formula  theory  remark  ΔE relative to P63/m [meV per atom]
willemite-II Si3N4  GGA-PBE  doubtful: it includes the strain energy of another functional's geometry  99.31